When barium aluminum silicide (BaAl2Si2) [Pnma, #62] (r2SCAN structure, axes b < a < c) is calculated with r2SCAN + spin-orbit coupling + Boltzmann transport with a constant mean free path (remark: not checked against measurements; its Fermi surface is small, so slight doping could change this greatly), the transverse orbital magnetoresistance Δρ/ρ (averaged over three axes, with field times mean free path at 100 T nm) is 3.8 %, the transverse orbital magnetoresistance Δρ/ρ (averaged over three axes, with field times mean free path at 1000 T nm) is 200 %, the longitudinal orbital magnetoresistance Δρ/ρ (averaged over three axes, with field times mean free path at 100 T nm) is 0.70 % and the longitudinal orbital magnetoresistance Δρ/ρ (averaged over three axes, with field times mean free path at 1000 T nm) is 9.6 %.

When an Al atom (bonded to 3 Cl, and to O of the surface) of intact adsorbed AlCl3 on α-cristobalite SiO2(101) with 4.9 Si-CH3 per nm² (coverage 0.61 per nm²) is calculated with HSE06 ΔSCF on r2SCAN+rVV10 geometries (remark: not checked against measurements), the core-level Al 2p3/2 binding-energy shift (relative to Al bonded to 3 Cl in gaseous AlCl3) is -2.46 eV.

When C on Si's site next to interstitial Cl in diamond cubic Si [Fd-3m] (charge -1, Cs but nearly C3v symmetry, atom: the defect's Cl, with 1 Si and 1 C as neighbours) is calculated with r²SCAN, the on-site force constant (stiffest axis, with all other atoms held) is 24.7 eV/Å², the on-site force constant (middle axis, with all other atoms held) is 1.09 eV/Å² and the on-site force constant (softest axis, with all other atoms held) is 1.06 eV/Å².

We ran B2GP-PLYP-D3(BJ)//ωB97X-D3(BJ) on the electron-induced loss of a singly charged hydrogen cation from gas-phase SnH3Br leaving neutral SnH2Br and 2 free electrons (remark: not checked against measurements) and found that its thermochemical threshold energy at 0 K is 16.62 eV.

We ran harmonic transition-state theory on RPBE//rev-vdW-DF2 on the reaction [CH3][N]1[SiH]2[N]([CH3])[C]12[CH3]* → cyclo[C(CH3)N(CH3)SiHN(CH3)]* on Ir(111) (remark: a pose with a barely broken bond is lower; it probably has a faster way to split; further bonds break past the saddle) and found that its log10 of the forward rate constant in s⁻¹ (200 °C) is 8.9, its log10 of the forward rate constant in s⁻¹ (300 °C) is 9.6 and its log10 of the forward rate constant in s⁻¹ (400 °C) is 10.1.

We ran ωB97M-V/SMD//B3LYP-D4 with 12 explicit outer waters on the [TeCl4(H2O)2] species in an aqueous medium (octahedral, singlet) and found that its total intrinsic atomic orbital charge on the outer waters is 0.18 e.

When intermetallic Ca2Pd2In [C2/c, #15] (r2SCAN structure, axes b < c < a) is calculated with r2SCAN + spin-orbit coupling + Boltzmann transport with a constant relaxation time (remark: the same calculation in r2SCAN missed its lab check on Hall coefficients for a constant mean free path; the mean Hall coefficient's sign depends on the scattering that is assumed), the ordinary weak-field Hall coefficient at 295 K (negative if electron-like) (averaged over directions) is -3.61 ×10⁻¹⁰ m³/C.

We ran transition-state theory on optB88-vdW//r2SCAN+rVV10 on the reaction [C2H3O2]* + MoF6 → F* + [C2H3O2]MoF5* at a full inhibitor layer of acetic acid (bound by AcOH → C2H3O2* + ½ H2; 7.4 per nm²) on clean W(110) surface (1.48 nm² cell, gas at 10 Pa) (remark: not checked against measurements; each molecule is taken to wait as the bound ion; with estimated vibrations) and found that its log10 of the reverse rate constant in s⁻¹ (400 °C) is -5.6 and its log10 of the reaction probability per collision (400 °C) is -18.0.

We ran HSE06 (relaxed in HSE06) + transition-state theory with r2SCAN prefactors on an interstitial H2 molecule in amorphous InGaZnO4 (mean over sites beside voids) (remark: a learned potential made the glass; not checked against measurements) and found that its log10 of the lowest-barrier hop's rate per second (charge 0, from H2 to one H on metal and a hydroxyl, at 100 °C) is 6.2, its log10 of the lowest-barrier hop's rate per second (charge 0, from H2 to one H on metal and a hydroxyl, at 250 °C) is 7.8 and its log10 of the lowest-barrier hop's rate per second (charge 0, from H2 to one H on metal and a hydroxyl, at 400 °C) is 8.7.

When a C atom (in C3H5O; bonded to O and C, and to Co of the surface) of reacted EtCOOH (split into C3H5O (on Co and Si) and OH (on Si)) on bare CoSi2(111) slab whose topmost trilayer is Si–Co–Si (coverage 0.91 per nm²) is calculated with RPBE ΔSCF on r2SCAN+rVV10 geometries (remark: its lab check passed, but had no case like this; other products may be lower), the core-level C 1s binding energy (from the Fermi level, calibrated to one measured line) is 284.99 eV.

When CsCl-type PtSc (r2SCAN structure) is calculated with r2SCAN + spin-orbit coupling + Boltzmann transport with a constant relaxation time (remark: the same calculation in r2SCAN missed its lab check on Hall coefficients for a constant mean free path; the lattice has imaginary phonons at 295 K in one or more functionals), the ordinary weak-field Hall coefficient at 295 K (negative if electron-like) is 0.265 ×10⁻¹⁰ m³/C.

When a Zn atom (bonded to 5 O at 1.99 to 2.09 Å) in amorphous phase of In-Ga-Zn-O with 10:1:1 cation stoichiometry (defect-free, quenched sample 4) is calculated with LAK on r2SCAN geometries (remark: such values missed their lab check; a learned potential made the glass), the quadrupole coupling C_Q of ⁶⁷Zn is 20.9 MHz.

We ran rev-vdW-DF2 on atomic H on O-precovered Ru(0001) (7.9 O/nm²) (1.02 nm² cell) and found that its net Bader charge on the adsorbate is -0.19 e, its work function change on adsorption is 0.01 eV and its highest harmonic wavenumber of the adsorbate is 1226 cm-1.

We ran r2SCAN+rVV10 on the reaction GaMe3 → C3H8Ga* + H* (by C-H scission, on the surface's metal atoms; GaMe3 = trimethylgallium) on bare TiN(100) slab (1.16 nm² cell) (remark: not checked against measurements) and found that its reaction energy (from the separated reactants to the adsorbed products) is -0.57 eV.

We ran ωB97M-V//ωB97X-D3(BJ) on the electron-induced loss of a singly charged chlorine cation from gas-phase LaCl3 leaving neutral LaCl2 and 2 free electrons (remark: not checked against measurements) and found that its thermochemical threshold energy at 0 K is 18.38 eV.

When interstitial hydrogen near the Si3N4/Si(001) heterointerface (0.5 Å into the Si from interface 1, bonded to 1 N at charge +1, bonded to 2 Si at charge -1, Fermi level at the VBM of Si, against H2 molecules) is calculated with HISS (remark: one site in one model; not checked against measurements), the formation energy (charge +1) is -0.79 eV and the formation energy (charge -1) is 2.15 eV.